Within the Bethe-Salpeter equation (on r2SCAN's bands), BiCl3 (P63/mmc) is found to have a BSE-calculated electron–hole binding energy of the lowest-lying spin-singlet exciton of 0.982 eV and a singlet–triplet energy gap ΔE$_{ST}$ of 717.2 meV. Within the Bethe-Salpeter equation (on r2SCAN's bands), Ca$_2$NF (#141) is found to have a BSE-calculated electron–hole binding energy of the lowest-lying spin-singlet exciton of 0.372 eV. Within the Bethe-Salpeter equation (on r2SCAN's bands), Li$_3$SiB$_3$O$_8$ (#3) (gap: G0W0) is found to have a BSE-calculated electron–hole binding energy of the lowest-lying spin-singlet exciton of 0.863 eV, an energy of the first non-dark singlet exciton relative to the lowest singlet of 0.000 meV and a singlet–triplet energy gap ΔE$_{ST}$ of 84.9 meV. CaHf(NH$_2$)$_6$ (#2) was studied in the Bethe-Salpeter equation (on r2SCAN's bands), where its BSE-calculated electron–hole binding energy of the lowest-lying spin-singlet exciton equals 0.984 eV, its energy of the first bright exciton relative to the lowest singlet exciton equals 0.000 meV, its energy of the first non-dark singlet exciton relative to the lowest singlet equals 0.000 meV, its first bright exciton's total oscillator strength equals 0.09 per nm³, its oscillator strength f of the lowest-energy bright exciton, maximized over light polarization equals 0.3 per nm³ and its singlet–triplet energy gap ΔE$_{ST}$ equals 135.8 meV. Within the Bethe-Salpeter equation (on r2SCAN's bands), the mercury molybdenum oxide Hg$_2$MoO$_4$ (#23) is found to have a BSE-calculated electron–hole binding energy of the lowest-lying spin-singlet exciton of 0.347 eV and a singlet–triplet energy gap ΔE$_{ST}$ of 255.0 meV. Within the Bethe-Salpeter equation (on r2SCAN's bands), Ba$_3$I$_2$F$_4$ (#139) is found to have a BSE-calculated electron–hole binding energy of the lowest-lying spin-singlet exciton of 0.665 eV, an energy of the first bright exciton relative to the lowest singlet exciton of 199 meV and a singlet–triplet energy gap ΔE$_{ST}$ of 135.1 meV. the cesium gold selenide CsAuSe (#63) was studied in the Bethe-Salpeter equation (on r2SCAN's bands), where its BSE-calculated electron–hole binding energy of the lowest-lying spin-singlet exciton equals 0.385 eV. Within the Bethe-Salpeter equation (on r2SCAN's bands), the barium scandium tungsten oxide Ba$_3$Sc$_2$WO$_9$ (#164) (gap: G0W0) is found to have a BSE-calculated electron–hole binding energy of the lowest-lying spin-singlet exciton of 0.604 eV, an energy of the first bright exciton relative to the lowest singlet exciton of 456 meV, an energy of the first non-dark singlet exciton relative to the lowest singlet of 175 meV, a first bright exciton's total oscillator strength of 0.21 per nm³, an oscillator strength f of the lowest-energy bright exciton, maximized over light polarization of 0.6 per nm³ and a singlet–triplet energy gap ΔE$_{ST}$ of 291.6 meV.